First-principles data

1. surface reaction Si2H6_ads → SiH3SiH2_ads + H_ads on single-crystal W(110): optB88-vdW//rev-vdW-DF2 (remark: the same calculation in rev-vdW-DF2 missed its lab check; an adsorbate has partly split; it probably has a faster way to split; further bonds break past the saddle) activation barrier relative to the adsorbed reactant 0.03 eV